OsRb2F2Br4 (C2/m, #12) was studied in r²SCAN, where its a-axis lattice constant equals 11.99 angstrom, its b lattice parameter equals 7.514 angstrom and its unit cell dimension c equals 7.416 angstrom.